First-principles data

* amorphous InGaZnO₄ generated with a cooling rate of 3 K/ps, Zn atom (neighbours O at 1.93, 1.97, 2.09 and 2.19 Å; H at 1.82 Å; nearest metal In at 2.95 Å; 1.82 Å from the defect) at interstitial H (charge -1; as H on metal; nearest metals Zn at 1.8 Å, In at 2.0 Å, In at 2.4 Å, Ga at 2.7 Å and Ga at 2.7 Å): LAK on r2SCAN geometries (remark: such values missed their lab check; a learned potential made the glass; usually not the lowest form at this charge) electric quadrupole interaction constant C_Q(⁶⁷Zn) -15.1 MHz, η (EFG) 0.78
* a-In–Ga–Zn–O with cation ratio In:Ga:Zn = 1:1:4, Zn atom (bonded to 4 O; 2.50 Å from the defect) at interstitial H (charge +1; as a hydroxyl; nearest metals Ga at 2.5 Å, Zn at 2.5 Å, Zn at 2.5 Å, Zn at 2.6 Å and Zn at 2.9 Å): LAK on r2SCAN geometries (remark: such values missed their lab check; a learned potential made the glass) electric quadrupole interaction constant C_Q(⁶⁷Zn) -16.2 MHz
* amorphous In-Zn oxide (In:Zn = 1:3), Zn atom (bonded to 3 O and 1 H; to 4 O without the defect; 1.81 Å from the defect) at an O vacancy holding two H (charge +2; as one H on metal and a hydroxyl; the missing O was bonded to 1 In and 3 Zn; nearest metals Zn at 2.0 Å, Zn at 2.3 Å, Zn at 2.4 Å, In at 2.4 Å and Zn at 3.2 Å): HSE06 on r2SCAN geometries (remark: such values missed their lab check; a learned potential made the glass) electric quadrupole interaction constant C_Q(⁶⁷Zn) 29.2 MHz
* a-In–Ga–Zn–O with cation ratio In:Ga:Zn = 2:1:1, Zn atom (bonded to 4 O; 3.65 Å from the defect) at an O vacancy holding one H (charge -1; as H on metal; the missing O was bonded to 3 In and 1 Zn; nearest metals Zn at 1.9 Å, In at 2.2 Å, In at 2.2 Å, In at 2.8 Å and Zn at 3.5 Å): r²SCAN (remark: such values missed their lab check; a learned potential made the glass; it may ionize in a larger cell; metals trap two of the electrons, and in HSE06 such forms are almost never as stable as charge +1) electric quadrupole interaction constant C_Q(⁶⁷Zn) 24.3 MHz, η (EFG) 0.46